compound & space group & functional & density of electronic states at ε$_F$ [per eV per atom] \\
\hline
Ti$_5$B$_2$As & I4/mcm & DFT-r2SCAN & 0.86 \\
nickel platinum phosphide (NiPtP) & P2$_1$/m & DFT-r2SCAN & 0.33 \\